Calculated properties

Task: estimate the PET-MAD-S 1.6 (machine-learned potential) result for the hafnium titanium aluminum nitride Hf2Ti2AlN3 [P-3m1] (+1.5% biaxial strain in the (0001) plane, other dimensions held).
Answer: energy relative to the unstrained cell 7.635 meV/atom and mean in-plane stress, positive in tension 6.290 GPa

Q: What does PET-OMAD-S (machine-learned potential) give for TiPd2Zn [P4/mmm] (+3% biaxial strain in the (001) plane)?
A: The energy relative to the unstrained cell is 16.62 meV/atom and the mean in-plane stress, positive in tension is 6.358 GPa.

Task: estimate the PET-OMAD-S+D3(BJ) (machine-learned potential) result for the scandium indium nitride Sc3In2N5 [R-3m] (+2% uniaxial strain along [0001], other dimensions held).
Answer: energy relative to the unstrained cell 5.258 meV/atom and uniaxial stress, positive in tension 7.319 GPa

Task: estimate the DFT-PBE result for Ge2InSbTe5 [Cm] (+4.5% biaxial strain in the (100) plane, other dimensions held).
Answer: energy relative to the unstrained cell 22.62 meV/atom and mean in-plane stress, positive in tension 2.107 GPa

Task: estimate the DFT-PBEsol result for Cs2SnBrI5 [I4mm] (-1.2% biaxial strain in the (001) plane).
Answer: energy relative to the unstrained cell 0.637 meV/atom and mean in-plane stress, positive in tension -0.208 GPa

Task: estimate the GFN1-xTB (tight binding) result for the gallium aluminum phosphide Ga2AlP3 [P3m1] (-2.4% uniaxial strain along [1-100]).
Answer: energy relative to the unstrained cell 3.990 meV/atom and uniaxial stress, positive in tension -2.427 GPa

Q: What does rigid-ion Morse (force field) give for θ-Al2O3 (+1.6% biaxial strain in the (001) plane)?
A: The energy relative to the unstrained cell is 5.016 meV/atom and the mean in-plane stress, positive in tension is 5.707 GPa.

Task: estimate the DFT-PBEsol result for the potassium tantalum niobium oxide K3Ta2NbO9 [P4/mmm] (+4.5% shear strain between [100] and [001]).
Answer: energy relative to the unstrained cell 7.832 meV/atom and shear stress 4.420 GPa

Task: estimate the SevenNet-0 (machine-learned potential) result for the hafnium cobalt nickel silicide Hf3Co4Ni2Si6 [F222] (+1% biaxial strain in the (001) plane).
Answer: energy relative to the unstrained cell 2.137 meV/atom and mean in-plane stress, positive in tension 2.539 GPa

Task: estimate the CHGNet 0.3.0+D3(BJ) (machine-learned potential) result for Cd2SeS [P-4m2] (-1% uniaxial strain along [100]).
Answer: energy relative to the unstrained cell 0.106 meV/atom and uniaxial stress, positive in tension -0.117 GPa

Task: estimate the rigid-ion Morse (force field) result for rutile GeO2 (-2% uniaxial strain along [100]).
Answer: energy relative to the unstrained cell 4.009 meV/atom and uniaxial stress, positive in tension -6.812 GPa

Q: What does PET-OMAD-S (machine-learned potential) give for stage-1 RbC8 (+2.4% uniaxial strain along [010], other dimensions held)?
A: The energy relative to the unstrained cell is 13.63 meV/atom and the uniaxial stress, positive in tension is 13.44 GPa.

Task: estimate the PBE+D3 result for α-AlNaO2 (+0.5% uniaxial strain along [1-100]).
Answer: energy relative to the unstrained cell 0.221 meV/atom and uniaxial stress, positive in tension 1.496 GPa

Q: What does PET-MAD-S 1.6+D3(BJ) (machine-learned potential) give for thiogallate-type Al2CdS4 (+1% biaxial strain in the (110) plane)?
A: The energy relative to the unstrained cell is 1.251 meV/atom and the mean in-plane stress, positive in tension is 0.893 GPa.

Task: estimate the DFT-PBE result for Sc2InAlN4 [C2/m] (+4.5% shear strain between [010] and [100]).
Answer: energy relative to the unstrained cell 5.669 meV/atom and shear stress 3.641 GPa

Q: What does DFT-PBE give for the strontium magnesium niobium oxide Sr3MgNb2O9 [P-3m1] (+1% uniaxial strain along [11-20])?
A: The energy relative to the unstrained cell is 0.837 meV/atom and the uniaxial stress, positive in tension is 1.993 GPa.

Q: What does DFT-PBE give for perovskite SnBaO3 (+3% biaxial strain in the (111) plane)?
A: The energy relative to the unstrained cell is 20.82 meV/atom and the mean in-plane stress, positive in tension is 7.421 GPa.

Q: What does MACE-MPA-0 (machine-learned potential) give for TiVO4 [Cmmm] (+0.8% biaxial strain in the (100) plane)?
A: The energy relative to the unstrained cell is 2.024 meV/atom and the mean in-plane stress, positive in tension is 3.774 GPa.

Q: What does DFT-PBEsol give for Sn2GeSi [P-4m2] (-1% biaxial strain in the (001) plane)?
A: The energy relative to the unstrained cell is 1.687 meV/atom and the mean in-plane stress, positive in tension is -0.974 GPa.

Q: What does DFT-PBEsol give for MgHgSeTe [R3m] (-1.5% uniaxial strain along [1-100])?
A: The energy relative to the unstrained cell is 0.874 meV/atom and the uniaxial stress, positive in tension is -0.597 GPa.

Q: What does PET-OMat-S (machine-learned potential) give for SiO2 [P6222] (+1% biaxial strain in the (11-20) plane)?
A: The energy relative to the unstrained cell is 1.845 meV/atom and the mean in-plane stress, positive in tension is 2.100 GPa.

Q: What does PET-OMat-S (machine-learned potential) give for the hafnium titanium boride HfTiB2 [Pmc2_1] (-4.5% biaxial strain in the (001) plane)?
A: The energy relative to the unstrained cell is 75.20 meV/atom and the mean in-plane stress, positive in tension is -24.25 GPa.

Task: estimate the PBE+D3(BJ) result for AlIn6As4Sb3 [Imm2] (-1% biaxial strain in the (001) plane).
Answer: energy relative to the unstrained cell 1.297 meV/atom and mean in-plane stress, positive in tension -0.685 GPa

Q: What does DFT-PBEsol give for TaNbMo2Ir4Si4 [Pm] (-2.4% biaxial strain in the (001) plane) (remark: doubtful)?
A: The energy relative to the unstrained cell is 25.40 meV/atom.

Task: estimate the PBE+D3(BJ) result for α-PtO2 [P-3m1] (+2.4% biaxial strain in the (0001) plane).
Answer: energy relative to the unstrained cell 17.10 meV/atom and mean in-plane stress, positive in tension 9.686 GPa

Q: What does CHGNet 0.3.0 (machine-learned potential) give for the gallium aluminum nitride Ga2AlN3 [Immm] (-0.5% uniaxial strain along [001])?
A: The energy relative to the unstrained cell is 0.122 meV/atom and the uniaxial stress, positive in tension is -0.769 GPa.

Task: estimate the CHGNet 0.3.0 (machine-learned potential) result for intermetallic AuCu3Sn4 [C2/m] (+0.8% biaxial strain in the (001) plane).
Answer: energy relative to the unstrained cell 0.280 meV/atom and mean in-plane stress, positive in tension 0.332 GPa

Q: What does PET-OMAD-S (machine-learned potential) give for the barium mercury arsenide BaHg2As2 [I4/mmm] (+1.2% uniaxial strain along [110])?
A: The energy relative to the unstrained cell is 0.430 meV/atom and the uniaxial stress, positive in tension is 0.430 GPa.

Task: estimate the SevenNet-0 (machine-learned potential) result for Hg4SeTe2S [Aem2] (-0.75% biaxial strain in the (001) plane).
Answer: energy relative to the unstrained cell 0.250 meV/atom and mean in-plane stress, positive in tension -0.165 GPa

Q: What does PET-OMat-S (machine-learned potential) give for cotunnite (PbCl2) [Pnma] (+4.5% biaxial strain in the (001) plane)?
A: The energy relative to the unstrained cell is 12.58 meV/atom and the mean in-plane stress, positive in tension is 1.437 GPa.

Q: What does DFT-PBEsol give for 39R-SiC (-3% biaxial strain in the (11-20) plane)?
A: The energy relative to the unstrained cell is 33.20 meV/atom and the mean in-plane stress, positive in tension is -17.37 GPa.

Q: What does MACE-MPA-0 (machine-learned potential) give for ZnMgSi2O6 [R3] (+0.5% biaxial strain in the (10-10) plane)?
A: The energy relative to the unstrained cell is 0.478 meV/atom and the mean in-plane stress, positive in tension is 1.664 GPa.